{"compound": "disordered RuO2 layer on Ru(0001), with 3.8 OH per nm² (a model of ruthenium's native oxide)", "system": "reaction C2H3O2* + H2O → AcOH + OH* at a full inhibitor layer of acetic acid (bound by AcOH + OH* → C2H3O2* + H2O; 3.8 per nm²), at a gas pressure of 10 Pa, in a 1.57 nm² simulation cell", "method": "transition-state theory on rev-vdW-DF2//r2SCAN+rVV10", "remark": "r2SCAN+rVV10 missed its lab check on layers' densities and losses; a structure isn't fully relaxed; its electronic state is in doubt; one patch of a glass that a learned potential made; other bonds change too; the loss may only thin the layer; with estimated vibrations", "log10(net TOF / s⁻¹) at 150 °C, without competing reactions": -4.0, "log10(net TOF / s⁻¹) at 250 °C, without competing reactions": -1.9, "log10(net TOF / s⁻¹) at 350 °C, without competing reactions": -0.6, "log10(net TOF / s⁻¹) at 450 °C, without competing reactions": 0.2}
{"compound": "bare TiN(100) surface", "system": "reaction [C4H9S]* + Ru(cymene)(chd) → [C4H9S]Ru(cymene)* + chd (Ru(cymene)(chd) = (1,3-cyclohexadiene)(p-cymene)ruthenium) at a full inhibitor layer of butanethiol (bound by BuSH → C4H9S* + ½ H2; 5.6 per nm²), at a gas pressure of 10 Pa, in a 1.78 nm² simulation cell", "method": "transition-state theory on rev-vdW-DF2//r2SCAN+rVV10", "remark": "not checked against measurements; from a constrained structure, not a true saddle; its electronic state is in doubt; the final products' energy is unknown; the reference layer relaxed to a lower form; with estimated vibrations", "log10(net TOF / s⁻¹) at 150 °C, without competing reactions": -79.8, "log10(net TOF / s⁻¹) at 250 °C, without competing reactions": -65.0, "log10(net TOF / s⁻¹) at 350 °C, without competing reactions": -55.0}
{"compound": "clean Cu(111)", "system": "reaction C2H5S* → C2H5* + S* at a full inhibitor layer of diethyl disulfide (bound by Et2S2 → 2 C2H5S*; 2.7 per nm²), supercell area of 1.48 nm²", "method": "r2SCAN+rVV10", "d_TS(S–C) of the bond cleaved in the reaction [Å]": 2.46, "lower bound on the imaginary frequency along the reaction coordinate at the transition state [cm⁻¹]": 319, "E_a(with ZPE) − E_a(without ZPE) [eV]": -0.06}
{"compound": "clean Ru(0001)", "system": "inhibitor layer of imidazole (bound by imidazole → C3H3N2* + ½ H2), supercell area of 1.57 nm²", "method": "r2SCAN+rVV10", "remark": "this method missed its lab check on layers' densities and losses; this form may be reached only by further steps", "reaction energy per additional molecule on increasing the coverage from 0 to 0.6 nm⁻² [eV]": -1.72}
{"compound": "amorphous HfO2 with 6.7 OH per nm²", "system": "reaction O-H* + LaCp3 → O-La(C5H5)2* + CpH (LaCp3 = tris(cyclopentadienyl)lanthanum) at a full inhibitor layer of butanethiol (bound by BuSH + OH* → C4H9S* + H2O; 3.3 per nm²), less one molecule per cell,, 1.19 nm² cell, gas at 10 Pa", "method": "transition-state theory on r2SCAN+rVV10", "remark": "not checked against measurements; one patch of a glass that a learned potential made; with estimated vibrations", "log10(net TOF / s⁻¹) at 150 °C, without competing reactions": 2.5, "log10(net TOF / s⁻¹) at 250 °C, without competing reactions": 3.8, "log10(net TOF / s⁻¹) at 350 °C, without competing reactions": 3.3}
{"compound": "amorphous MoO3 with 4.1 OH per nm² (a model of molybdenum's native oxide), carrying the product of Mo(cht)(CO)3 → Mo(cht)(CO)2* + CO", "system": "H2 adsorbed, supercell area of 1.46 nm²", "method": "transition-state theory on optB88-vdW//r2SCAN+rVV10", "remark": "not checked against measurements; one patch of a glass that a learned potential made; the precursor's own reaction is doubtful; the reference surface relaxed to a lower form", "activation energy of non-dissociative desorption at 250 °C (Arrhenius) [eV]": 0.21, "log10 of the molecular desorption rate constant in s⁻¹ at 150 °C": 10.3, "log10 of the molecular desorption rate constant in s⁻¹ at 250 °C": 10.8, "log10 of the molecular desorption rate constant in s⁻¹ at 350 °C": 11.1, "log10 of the molecular desorption rate constant in s⁻¹ at 450 °C": 11.3}
{"compound": "clean Mo(110)", "system": "reaction C2H5* + H2 → C2H6 + H* at a full inhibitor layer of iodoethane (bound by EtI → C2H5* + I*; 2.6 per nm²), supercell area of 1.54 nm²", "method": "RPBE//r2SCAN+rVV10", "remark": "r2SCAN+rVV10 missed its lab check on layers' densities and losses", "reaction energy before product desorption, relative to the separated reactants [eV]": -1.08, "energy of the separated products relative to the separated reactants [eV]": -1.28, "reaction energy for desorption of the gaseous product [eV]": -0.20}
{"compound": "2×1 reconstruction of the Si0.5Ge0.5 (100) surface terminated with one hydrogen per dimerized atom", "system": "tricarbonyl(2,3-dimethylbutadiene)ruthenium adsorbed, supercell area of 1.22 nm²", "method": "optB88-vdW//r2SCAN+rVV10", "remark": "not checked against measurements; one random arrangement of the alloy", "molecular adsorption energy, E(surface + molecule) − E(surface) − E(molecule) [eV]": -0.73}
{"compound": "Cu2O(100) with 5.6 bridging OH per nm² (a model of copper's native oxide), carrying the product of O-H* + Ru(dmpd)2 → O-Ru(dmpd)* + Hdmpd", "system": "reaction Ru(dmpd)* + H2 → RuH* + Hdmpd, at a gas pressure of 10 Pa, in a 1.43 nm² simulation cell", "method": "transition-state theory on rev-vdW-DF2//r2SCAN+rVV10", "remark": "not checked against measurements; a bond of the adsorbed molecule is much longer than in the gas; a spin crossing wasn't calculated; the precursor's own reaction is doubtful; the reference surface relaxed to a lower form", "Arrhenius activation energy for reaction from the adsorbed state (250 °C) [eV]": 0.14, "base-10 logarithm of the unimolecular rate constant from the adsorbed state in s⁻¹ at 250 °C": 12.0, "log10 of the forward rate per site in s⁻¹ at 250 °C, ignoring the reverse reaction": 1.7}
{"compound": "clean Pt(111)", "system": "reaction HfCp(NMe2)3 → Hf(C5H5)(NMe2)2* + NMe2* (HfCp(NMe2)3 = (cyclopentadienyl)tris(dimethylamido)hafnium), at a gas pressure of 10 Pa, in a 1.07 nm² simulation cell", "method": "transition-state theory on optB88-vdW//r2SCAN+rVV10", "remark": "r2SCAN+rVV10 missed its lab check on sticking probabilities; crowded by its periodic images; its electronic state is in doubt; other bonds change too; the product can fall back, so it assumes a further step that takes 1 s; the saddle covers only part of the step; the saddle may be that of another motion", "log10(net TOF / s⁻¹) at 150 °C, without competing reactions": 0.6, "log10(net TOF / s⁻¹) at 250 °C, without competing reactions": 0.7, "log10(net TOF / s⁻¹) at 350 °C, without competing reactions": 0.7, "log10(net TOF / s⁻¹) at 450 °C, without competing reactions": -0.4}
{"compound": "clean W(110)", "system": "reaction Hf(OtBu)4 → Hf(OtBu)3* + OtBu* (Hf(OtBu)4 = tetrakis(tert-butoxo)hafnium) at a full inhibitor layer of butanethiol (bound by BuSH → C4H9S* + ½ H2; 6.1 per nm²), at a gas pressure of 10 Pa, in a 1.48 nm² simulation cell", "method": "transition-state theory on rev-vdW-DF2//r2SCAN+rVV10", "remark": "not checked against measurements; a surface atom is drawn up, over an unknown barrier; from a constrained structure, not a true saddle; with estimated vibrations", "base-10 logarithm of the unimolecular rate constant from the adsorbed state in s⁻¹ at 250 °C": -88.6}
{"compound": "amorphous SiO2 with 4.1 OH/nm²", "system": "reaction O-H* + Cu(hfac)2 → O-Cu(hfac)* + Hhfac (Cu(hfac)2 = bis(hexafluoroacetylacetonato)copper) at a full inhibitor layer of (dimethylamino)trimethylsilane (bound by SiMe3(NMe2) + H* → SiC3H9* + C2H7N; 2.8 per nm²), at a gas pressure of 10 Pa, in a 1.45 nm² simulation cell", "method": "transition-state theory on r2SCAN+rVV10", "remark": "not checked against measurements; crowded by its periodic images; one patch of a glass that a learned potential made; the slab has a lower form; with estimated vibrations", "Arrhenius activation energy for reaction from the adsorbed state (250 °C) [eV]": 2.02, "log10(A / s⁻¹) for the reaction from the adsorbed state at 250 °C": 11.7, "base-10 logarithm of the unimolecular rate constant from the adsorbed state in s⁻¹ at 250 °C": -7.7}
{"compound": "Si(100)-(2×1), with one OH and one H on each dimer, and every OH on the same side of the row", "system": "reaction O-H* + HfCp(NMe2)3 → O-Hf(NMe2)3* + CpH (HfCp(NMe2)3 = (cyclopentadienyl)tris(dimethylamido)hafnium), 1.18 nm² cell, gas at 10 Pa", "method": "transition-state theory on r2SCAN+rVV10", "remark": "this method missed its lab check on sticking probabilities; a higher saddle may lie on the way; a lower path may exist; with estimated vibrations", "log10(net TOF / s⁻¹) at 150 °C, without competing reactions": -3.7, "log10(net TOF / s⁻¹) at 250 °C, without competing reactions": -3.6, "log10(net TOF / s⁻¹) at 350 °C, without competing reactions": -3.5, "log10(net TOF / s⁻¹) at 450 °C, without competing reactions": -3.4}
{"compound": "bare Ru(0001) versus α-cristobalite SiO2(101) with 4.9 OCH3 per nm²", "system": "initial uptake of RuO4 with no inhibitor, precursor at 10 Pa", "method": "transition-state theory on optB88-vdW//r2SCAN+rVV10 (no better than guessing on published processes)", "remark": "r2SCAN+rVV10 missed its lab check on sticking probabilities; first steps on ideal surfaces, not a film's selectivity; this approach missed its lab check on selectivity; uptake on Ru(0001) may be too high", "log10 of the uptake rate on Ru(0001) over that on methoxylated cristobalite (150 °C)": 9.2, "log10 of the uptake rate on Ru(0001) over that on methoxylated cristobalite (250 °C)": 8.3, "log10 of the uptake rate on Ru(0001) over that on methoxylated cristobalite (350 °C)": 7.7}
{"compound": "wurtzite-type CoO(0001) surface with a bridging OH coverage of 5.7 nm⁻² (model of the native oxide of Co)", "system": "reaction RuCpEt(CO)2 → Ru(C5H5)(CO)2* + Et* (RuCpEt(CO)2 = dicarbonyl(cyclopentadienyl)(ethyl)ruthenium), supercell area of 1.40 nm²", "method": "r2SCAN+rVV10", "remark": "not checked against measurements", "reaction energy before product desorption, relative to the separated reactants [eV]": 0.36}
{"compound": "ZnO(0001) (wurtzite, hydroxylated, bridging OH 5.6/nm²)", "system": "reaction O-[C3H9Si]* + HfCl4 → O-HfCl3* + [C3H9Si]Cl at a full inhibitor layer of (dimethylamino)trimethylsilane (bound by SiMe3(NMe2) + H* → SiC3H9* + C2H7N; 2.8 per nm²), less one molecule per cell,, supercell area of 1.44 nm²", "method": "optB88-vdW//r2SCAN+rVV10", "remark": "not checked against measurements; other bonds change too; the polar slab has an unscreened field", "reaction energy before product desorption, relative to the separated reactants [eV]": -1.61, "energy of the separated products relative to the separated reactants [eV]": -1.41}
{"compound": "4H-SiC(0001) slab with every top-layer silicon atom terminated by one hydrogen atom", "system": "reaction Si-H* + Ru(PhEt)(Et-chd) → Si-Ru(Et-chd)(PhEt·H)* (Ru(PhEt)(Et-chd) = (1-ethyl-1,4-cyclohexadiene)(ethylbenzene)ruthenium), supercell area of 0.98 nm²", "method": "r2SCAN+rVV10", "remark": "on the hexagonally stacked one of this polytype's two terraces", "d(H–C) of the new bond in the product [Å]": 1.20, "d(Ru–Si) of the new bond in the product [Å]": 2.43}
{"compound": "β-Si3N4(0001) with 6.0 OH and 6.0 NH per nm², carrying the product of O-H* + Ru(cymene)(chd) → O-Ru(cymene)(chd·H)*", "system": "reaction Ru(cymene)(chd·H)* + H2 → RuH(cymene)* + chd·H2, 1.50 nm² cell", "method": "r2SCAN+rVV10", "remark": "not checked against measurements; the slab has a lower form", "reaction energy before product desorption, relative to the separated reactants [eV]": -0.31, "energy of the separated products relative to the separated reactants [eV]": 0.19, "reaction energy between isolated reactants and isolated products, surface annealed [eV]": 0.06, "reaction energy for desorption of the gaseous product [eV]": 0.50}
{"compound": "2×1-reconstructed Ge(100) with both atoms of each dimer terminated by one H apiece", "system": "reaction Ge-H* + Hf(NMe2)4 → Ge-NMe2* + HfH(NMe2)3 (Hf(NMe2)4 = tetrakis(dimethylamido)hafnium), supercell area of 1.28 nm²", "method": "r2SCAN+rVV10", "remark": "not checked against measurements", "reaction energy before product desorption, relative to the separated reactants [eV]": 0.10, "energy of the separated products relative to the separated reactants [eV]": 0.81, "reaction energy for desorption of the gaseous product [eV]": 0.71}
{"compound": "amorphous Al2O3 with 7.2 OH/nm²", "system": "reaction MoF6 → MoF5* + F* at a full inhibitor layer of ethanol (bound by EtOH + OH* → C2H5O* + H2O; 5.4 per nm²), less one molecule per cell,, supercell area of 1.11 nm²", "method": "rev-vdW-DF2//r2SCAN+rVV10", "remark": "not checked against measurements; one patch of a glass that a learned potential made; the inhibitors move aside, over an unknown barrier; the slab has a lower form", "ΔE_TS, inhibited minus uninhibited surface, each at its best site [eV]": 1.23}
{"compound": "clean Co(0001)", "system": "reaction HfCp2Me2 → Hf(C5H5)2Me* + Me* (HfCp2Me2 = bis(cyclopentadienyl)dimethylhafnium), at a gas pressure of 10 Pa, in a 0.84 nm² simulation cell", "method": "transition-state theory on r2SCAN+rVV10", "remark": "this method missed its lab check on sticking probabilities; an approximate top, which may be no true saddle; crowded by its periodic images; the product can fall back, so it assumes a further step that takes 1 s; with estimated vibrations", "log10(net TOF / s⁻¹) at 150 °C, without competing reactions": 4.1, "log10(net TOF / s⁻¹) at 250 °C, without competing reactions": 2.8, "log10(net TOF / s⁻¹) at 350 °C, without competing reactions": -0.2, "log10(net TOF / s⁻¹) at 450 °C, without competing reactions": -2.4}
{"compound": "bare TaN(100), cubic phase, distorted", "system": "(2,4-dimethylpentadienyl)(ethylcyclopentadienyl)ruthenium adsorbed, supercell area of 1.54 nm²", "method": "RPBE//r2SCAN+rVV10", "remark": "not checked against measurements; crowded by its periodic images; its electronic state is in doubt; the adsorbed molecule has a nearly broken bond; the ideal slab's distortion is peculiar to this cell", "molecular adsorption energy, E(surface + molecule) − E(surface) − E(molecule) [eV]": 0.32}